Calculated properties

We ran r2SCAN-D4//ωB97X-D3(BJ) on the removal of one iodine atom from an isolated PbI₃ molecule to leave PbI₂ (remark: not checked against measurements) and found that its bond dissociation energy at 0 K is 0.77 eV.
When interstitial O in LaSi2 (I41/amd) is calculated with DFT-r2SCAN (remark: not checked against measurements), the formation energy relative to that of O's most stable site (extreme La-rich limit, where a native defect costs no energy) is 0.10 eV, the formation energy relative to that of O's most stable site (extreme Si-rich limit, where a native defect costs no energy) is 0.00 eV and the formation energy relative to that of O's most stable site (chemical potentials midway between their two extremes) is 0.00 eV.
When CH₃CH₂CH₃ on Co/Si-terminated CoSi(100) is calculated with optB88-vdW//rev-vdW-DF2 (remark: the same calculation in rev-vdW-DF2 missed its lab check on binding energies), the harmonic free energy of adsorption at 10 Pa (200 °C) is 0.53 eV, the harmonic free energy of adsorption at 10 Pa (300 °C) is 0.75 eV and the harmonic free energy of adsorption at 10 Pa (400 °C) is 0.96 eV.
When BCl₃/Mo(110) is calculated with rev-vdW-DF2, the zero-point energy change on adsorption is -0.01 eV, the net Bader charge on the adsorbate is -0.87 e, the work function change on adsorption (one adsorbate per 1.12 nm²) is -0.23 eV and the highest harmonic wavenumber of the adsorbate is 575 cm-1.
When dissociation of adsorbed cyclo[CH₂CH₂CH₂CH₂CH] into cyclo[CH₂CH₂CH₂CHCH]* and H* on Al/Sc-terminated Al₃Sc(111) is calculated with RPBE//rev-vdW-DF2 (remark: not checked against measurements), the reaction energy (each species adsorbed separately) is 0.23 eV.
We ran ωB97M-V without VV10//ωB97X-D3(BJ) on gaseous AlCl2(NMe3) (name: dichloro(trimethylamine)aluminium) and found that its dipole moment is 6.43 D.
We ran optB88-vdW//rev-vdW-DF2 on *SiH₃CH₃ → *CH₃ + *SiH₃ on the Si-terminated (111) facet of C54-TiSi₂ (remark: the same calculation in rev-vdW-DF2 missed its lab check) and found that its activation barrier from the adsorbed reactant is 0.89 eV and its energy of the transition state relative to the gas-phase reactant is 0.47 eV.
When the pre-reaction complex of the gas-phase ligand exchange TaCl₅ + SiH(CH₃)₃ → TaHCl₄ + SiCl(CH₃)₃ (spin-zero state) is calculated with r2SCAN-D4//ωB97X-D3(BJ) (remark: not checked against measurements), the enthalpy at 298 K relative to the separated reactants is -43.7 kJ/mol.
When the oxidation of SiH₃–GeH₃ (SiGe model cluster) at the Si–Ge bond by CH3COOOH(aq) (3 extra explicit waters, c(etchant) = 1 mol/L, oxidation in one step) is calculated with ωB97M-V/SMD//B3LYP-D4 (remark: this method missed its lab check; the change with temperature is unreliable; ωB97M-V's barriers for Ge and SiGe are far above those from measured etch rates), the Gibbs energy barrier at 80 °C (largest rise from the reactants or any minimum reached first) is 124.2 kJ/mol and the log10 of the Eyring rate per bond in s⁻¹ (80 °C, 1 mol/L of etchant) is -5.5.
We ran r2SCAN on r2SCAN+rVV10 geometries on F-terminated α-Al₂O₃(0001) with a bridging F coverage of 15.3 nm⁻² and found that its electronic dielectric constant (in the middle of a thin slab, along its normal) is 2.9.
When the gas-phase dissociation ZrF2(NMe2)2⁻ → ZrF2(NMe2) + NMe2⁻ is calculated with ωB97M-V//ωB97X-D3(BJ) (remark: not checked against measurements; the ion is at best metastable; a dipole-bound anion wouldn't show in this basis), the dissociation energy at 0 K is 3.25 eV.
When lone copper atom on a free-standing one-layer 1H-WS₂ membrane with a top-side S vacancy dimer (relaxed adsorption configuration, approached from below) is calculated with r2SCAN+rVV10 (remark: this method missed its lab check), the height above the sheet's mid-plane is -2.72 Å.
We ran RPBE on r2SCAN geometries on silver impurity atoms dissolved in TaSi₂ (P6₂22) (chemical potentials bounded by the elemental phases or spontaneous vacancy formation, competing compounds not considered) (remark: the same calculation in r2SCAN missed its lab check) and found that its equilibrium activation energy of diffusion by Si vacancies, from its most stable site (Ta-rich) is 1.96 eV and its equilibrium activation energy of diffusion by Si vacancies, from its most stable site (Si-rich) is 2.63 eV.
When In-Sb bond breaking by HBr(aq) in InSb modeled as an In(OH)₂(H₂O)-SbH₂ cluster (1 M pre-complexed etchant, +3 explicit H2O, direct reaction, no adduct formed) is calculated with LC-ωPBE-D3(BJ)/SMD//B3LYP-D4 (remark: this method missed its lab check; includes the metal's uptake of water; the metal may hold too few waters), the Gibbs energy of the reactant complex relative to the separated reactants (25 °C) is -48.8 kJ/mol, the Gibbs energy of the first transition state relative to the separated reactants (H transfer, 25 °C) is 59.0 kJ/mol, the Gibbs energy of the intermediate relative to the separated reactants (with the bond whole and no new group other than water on the metal, 25 °C) is 19.3 kJ/mol, the Gibbs energy of the second transition state relative to the separated reactants (In-Br forms and In-Sb breaks, 25 °C) is 40.7 kJ/mol and the Gibbs energy of the product complex relative to the separated reactants (25 °C) is -7.7 kJ/mol.
We ran DFT-r2SCAN on a Zn atom (bonded to 4 O; 3.95 Å from the defect) at an O vacancy holding two H (charge 0; as two H on metals; the missing O was bonded to 2 Ga and 2 Zn; nearest metals Ga at 1.8 Å, Zn at 2.1 Å, Ga at 2.7 Å, Zn at 2.7 Å and Zn at 3.6 Å) in reduced-density amorphous InGaZnO₄ (ρ = 5.24 g cm⁻³) (remark: such values missed their lab check; a learned potential made the glass; includes a lasting rearrangement of the glass) and found that its quadrupole coupling C_Q of ⁶⁷Zn is -23.6 MHz and its field-gradient asymmetry η is 0.86.
We ran transition-state theory on rev-vdW-DF2//r2SCAN+rVV10 on the reaction PH2(tBu) → PH(tBu)* + H* (PH2(tBu) = (tert-butyl)phosphine) on unpassivated, adsorbate-free p(2x2) Si(100) with asymmetric surface dimers (cell footprint 1.18 nm², gas pressure set to 10 Pa) (remark: this method missed its lab check on sticking probabilities; a lower path may exist) and found that its Arrhenius activation energy of the reaction from the adsorbed state (250 °C) is 0.40 eV, its log10 of the rate constant of the reaction from the adsorbed state in s⁻¹ (250 °C) is 9.1, its log10 of the reverse rate constant in s⁻¹ (250 °C) is 5.4 and its log10 of the forward rate per site in s⁻¹, ignoring the reverse reaction (250 °C) is 4.4.